rev-vdW-DF2//r2SCAN+rVV10 run on W(110) (clean surface), tetrakis(dimethylamido)zirconium adsorbed on a full inhibitor layer of aniline (bound by aniline → C6H6N* + ½ H2; 2.0 per nm²), less one molecule per cell,, lateral cell area: 1.48 nm² (remark: not checked against measurements) finished: adsorption energy of the intact molecule, negative when bound = -2.21 eV
r2SCAN+rVV10 run on a-HfO2 (6.7 OH/nm²), tetrakis(dimethylamido)molybdenum adsorbed, lateral cell area: 1.19 nm² (remark: not checked against measurements; a structure isn't fully relaxed; one patch of a glass that a learned potential made) finished: adsorption energy of the intact molecule, negative when bound = -1.51 eV
rev-vdW-DF2//r2SCAN+rVV10 run on amorphous Si3N4 with surface densities of 4.3 NH2 and 4.3 NH per nm², MoO2Cl2 adsorbed on a full inhibitor layer of acetic acid (bound by AcOH + NH2* → C2H3O2* + NH3; 4.3 per nm²), lateral cell area: 1.16 nm² (remark: not checked against measurements; one patch of a glass that a learned potential made; the slab has a lower form) finished: adsorption energy of the intact molecule, negative when bound = -0.78 eV
HSE06-D3(BJ)//r2SCAN+rVV10 run on hydroxylated ZrO2(-111) in the monoclinic phase, with 4.5 bridging OH/nm², bis(ethylcyclopentadienyl)ruthenium adsorbed on a full inhibitor layer of butylphosphonic acid (bound by BuPO3H2 + OH* → PC4H10O3* + H2O; 4.5 per nm²), less one molecule per cell,, lateral cell area: 1.33 nm² (remark: not checked against measurements; the reference layer relaxed to a lower form) finished: adsorption energy of the intact molecule, negative when bound = -0.97 eV
r2SCAN+rVV10 run on a-TiO2 (4.1 OH/nm²), tricarbonyl(trimethylenemethane)ruthenium adsorbed on a full inhibitor layer of pyridine (bound by pyridine + H* → C5H6N*; 1.4 per nm²), less one molecule per cell,, lateral cell area: 1.46 nm² (remark: not checked against measurements; one patch of a glass that a learned potential made) finished: adsorption energy of the intact molecule, negative when bound = -0.69 eV
r2SCAN+rVV10 run on Pt(111) (clean surface), tetrakis(dimethylamido)hafnium adsorbed on a full inhibitor layer of 3-hexyne (bound by hexyne → C6H9* + ½ H2; 3.0 per nm²), less one molecule per cell,, lateral cell area: 1.67 nm² (remark: not checked against measurements) finished: adsorption energy of the intact molecule, negative when bound = -1.14 eV
r2SCAN+rVV10 run on Cu(111) (clean surface), tricarbonyl(trimethylenemethane)ruthenium adsorbed on a full inhibitor layer of 2,2,6,6-tetramethyl-3,5-heptanedione (enol) (bound by Hthd → C11H19O2* + ½ H2; 1.3 per nm²), less one molecule per cell,, lateral cell area: 1.48 nm² (remark: not checked against measurements; the inhibitors move aside, over an unknown barrier) finished: adsorption energy of the intact molecule, negative when bound = -1.25 eV
r2SCAN+rVV10 run on Mo(110) (clean surface), benzaldehyde adsorbed, lateral cell area: 1.12 nm² finished: adsorption energy of the intact molecule, negative when bound = -4.69 eV
ωB97M-V//r2SCAN+rVV10 run on (0001)-oriented wurtzite ZnO with a hydroxyl-terminated surface carrying 5.6 bridged OH groups/nm², (dimethylamino)trimethylsilane adsorbed, lateral cell area: 1.08 nm² (remark: not checked against measurements; includes a rearrangement of the surface; the polar slab has an unscreened field) finished: adsorption energy of the intact molecule, negative when bound = -0.98 eV
r2SCAN+rVV10 run on a-SiO2 (4.1 OH/nm²), HCOOH adsorbed, lateral cell area: 1.45 nm² (remark: not checked against measurements; one patch of a glass that a learned potential made; the slab has a lower form) finished: adsorption energy of the intact molecule, negative when bound = -0.91 eV
rev-vdW-DF2//r2SCAN+rVV10 run on a-Al2O3 (7.2 OH/nm²), imidazole adsorbed, lateral cell area: 1.11 nm² (remark: not checked against measurements; one patch of a glass that a learned potential made; the slab has a lower form) finished: adsorption energy of the intact molecule, negative when bound = -1.46 eV
optB88-vdW//r2SCAN+rVV10 run on clean TiN(100), tricarbonyl(trimethylenemethane)ruthenium adsorbed on a full inhibitor layer of ethanol (bound by EtOH → C2H5O* + ½ H2; 6.7 per nm²), less one molecule per cell,, lateral cell area: 1.78 nm² (remark: not checked against measurements) finished: adsorption energy of the intact molecule, negative when bound = -0.75 eV